Computed values

HSE06 hybrid DFT predicts that a (010) slab of orthorhombic magnesium zinc oxide (Mg2ZnO3) [No. 40] (7.9 Å thick film) has an electron affinity of 2.82 eV.
DFT (PBEsol) gives a (001) slab of monoclinic lutetium bismuth oxide (LuBiO4) [No. 14] (7.6 Å thick film) an electron affinity of 5.88 eV.
r²SCAN+D3(BJ) predicts that the (100) surface of NaAlSi [P4/nmm] (12.3 Å film) has an electron affinity of 3.27 eV.
DFT (PBEsol) predicts that a (010) slab of monoclinic Cd2P3I [No. 15] (4.6 Å thick film) has an electron affinity of 4.13 eV.
rev-vdW-DF2 predicts that a (100) slab of monoclinic aluminum sulfide (Al2S3) [No. 12] (22.3 Å thick film) has an electron affinity of 4.64 eV.
DFT (PBEsol) predicts that a (001) slab of monoclinic strontium phosphide (SrP2) [No. 14] (5.9 Å thick film) has an electron affinity of 3.20 eV.
HLE17 gives a 2D sheet of TaGaOCl4 an electron affinity of 6.66 eV.
rVV10 predicts that a 2D sheet of rhombohedral hafnium tin platinum selenide (HfSnPtSe6) [No. 146] (1 layer thick) has an electron affinity of 5.09 eV.
DFT (PBEsol) gives a (110) slab of orthorhombic Ag2BiSbSe4 [No. 74] (5.7 Å thick film) an electron affinity of 3.67 eV.
r2SCAN meta-GGA gives a 2D sheet of PtSSe an electron affinity of 4.50 eV.
PBEsol+D3(BJ) predicts that a sheet of InGa5Te4S2 [Cm] (3 layers) (remark: doubtful) has an electron affinity of 4.05 eV.
TM gives a (001) slab of monoclinic Cs2ZrCl4Br2 [No. 12] (12.2 Å thick film) an electron affinity of 3.09 eV.
HSE06 hybrid DFT predicts that a (001) slab of tetragonal magnesium copper phosphide (MgCuP) [No. 129] (12.2 Å thick film) has an electron affinity of 2.40 eV.
HISS predicts that a (110) slab of cubic rubidium potassium phosphide (RbK2P) [No. 225] (11.2 Å thick film) has an electron affinity of 1.72 eV.
r2SCAN meta-GGA gives a thin (110)-oriented layer of calcium stannate (CaSnO3) (thickness ≈ 12 Å, indices referred to the ordered cell, Pb substituted for the outermost Ca) an electron affinity of 3.45 eV.
DFT (PBEsol) gives a (100) slab of tetragonal Li2RaGeSe4 [No. 121] (7.0 Å thick film) an electron affinity of 3.77 eV.